With r2SCAN+rVV10, we obtain for a shorted capacitor of tetragonal (P4mm) PbTiO3 (001) between Cu(001) electrodes (16 cation planes thick, ending in TiO2 below and PbO above, fcc Cu strained to fit the film, abrupt single-domain model, polarized toward the top interface, reached by spontaneous reversal from the opposite polarity, planes counted from the interface that the polarization points away from) (remark: not checked against measurements; the electrode is strained by up to 8.7%) a DOS at the Fermi level in cation layer 13 of 0.0018 per eV per cation, a DOS at the Fermi level in cation layer 14 of 0.0057 per eV per cation, a DOS at the Fermi level in cation layer 15 of 0.032 per eV per cation and a DOS at the Fermi level in cation layer 16 of 0.18 per eV per cation.